Compound & Symmetry & Method & Result \\
\hline
trigonal ReNa3O5 & P3_121 & HSE & calculated minimum vertical gap between the valence and conduction bands 4.03 eV; calculated Eg (with SOC) 3.97 eV; calculated SOC-corrected minimum direct gap 3.99 eV \\
orthorhombic MgAgCsS2 & Cmme & HSE & calculated minimum vertical gap between the valence and conduction bands 3.28 eV; calculated Eg (with SOC) 3.24 eV \\
Y4U2O11 & C2 & r2SCAN+U & calculated minimum vertical gap between the valence and conduction bands 1.66 eV; calculated Eg (with SOC) 1.39 eV \\
triclinic C14H12N2O10Pd & P-1 & r2SCAN+rVV10 & calculated minimum vertical gap between the valence and conduction bands 2.76 eV \\
orthorhombic SnLa2O2Se3 & Pnma & HSE & calculated minimum vertical gap between the valence and conduction bands 2.04 eV; calculated Eg (with SOC) 1.89 eV; calculated SOC-corrected minimum direct gap 1.89 eV \\
triclinic C12H30N2O14 & P-1 & HSE & calculated minimum vertical gap between the valence and conduction bands 5.07 eV; calculated Eg (with SOC) 5.07 eV \\
triclinic C9H17NO2 & P-1 & HSE & calculated minimum vertical gap between the valence and conduction bands 6.68 eV; calculated Eg (with SOC) 6.60 eV \\
Ni(NH3)4(NO2)2 & C2/m & r2SCAN+U+rVV10 & calculated minimum vertical gap between the valence and conduction bands 2.27 eV \\
tetragonal thallium fluoride & P4/nmm & r2SCAN+rVV10 & calculated minimum vertical gap between the valence and conduction bands 3.28 eV; calculated Eg (with SOC) 2.93 eV \\
monoclinic Sn3Mn3Te2O16 & Cm & HSE & calculated minimum vertical gap between the valence and conduction bands 1.48 eV; calculated Eg (with SOC) 1.44 eV \\
monoclinic HgCu2SiSe3S & Cm & r²SCAN & calculated minimum vertical gap between the valence and conduction bands 0.37 eV; calculated Eg (with SOC) 0.35 eV \\
hexagonal NaRb5As2 & P6_3/mmc & HSE & calculated minimum vertical gap between the valence and conduction bands 0.59 eV; calculated Eg (with SOC) 0.41 eV \\
tetragonal calcium peroxide & I4/mmm & GW (G₀W₀@r2SCAN) & calculated minimum vertical gap between the valence and conduction bands 6.57 eV; Z(VBM) 0.78; quasiparticle renormalization factor Z at the CBM 0.81 \\
RhSbO4 & Imma & HSE & calculated minimum vertical gap between the valence and conduction bands 3.50 eV; calculated Eg (with SOC) 3.30 eV; calculated SOC-corrected minimum direct gap 3.49 eV \\
tetragonal CeNI & P4/nmm & r2SCAN+rVV10 & calculated minimum vertical gap between the valence and conduction bands 1.37 eV; calculated Eg (with SOC) 1.08 eV \\
CsKSnO3 & Cmcm & HSE & calculated minimum vertical gap between the valence and conduction bands 3.87 eV; calculated Eg (with SOC) 3.81 eV; calculated SOC-corrected minimum direct gap 3.87 eV \\
monoclinic C8H6FKO3 & P2_1/c & HSE & calculated minimum vertical gap between the valence and conduction bands 4.62 eV; calculated Eg (with SOC) 4.62 eV \\
monoclinic NbTaS4 & Pm & HSE & calculated minimum vertical gap between the valence and conduction bands 0.65 eV \\
cubic WNiSrBaO6 & F-43m & HSE & calculated minimum vertical gap between the valence and conduction bands 4.60 eV; calculated Eg (with SOC) 4.47 eV \\
Sr4AsNTe & Cmcm & HSE & calculated minimum vertical gap between the valence and conduction bands 1.33 eV; calculated Eg (with SOC) 1.13 eV; calculated SOC-corrected minimum direct gap 1.32 eV \\
triclinic C28H14Cl2N4 & P-1 & HSE & calculated minimum vertical gap between the valence and conduction bands 0.38 eV; calculated Eg (with SOC) 0.38 eV; calculated SOC-corrected minimum direct gap 0.38 eV \\
orthorhombic MnCa2BaSe4 & Cmcm & HSE & calculated minimum vertical gap between the valence and conduction bands 2.72 eV \\
rhombohedral BiLi2CsI6 & R-3 & r2SCAN+rVV10 & calculated minimum vertical gap between the valence and conduction bands 3.37 eV; calculated Eg (with SOC) 2.16 eV \\
monoclinic CrTlO4F & C2/m & HSE & calculated minimum vertical gap between the valence and conduction bands 3.37 eV; calculated Eg (with SOC) 3.21 eV; calculated SOC-corrected minimum direct gap 3.38 eV \\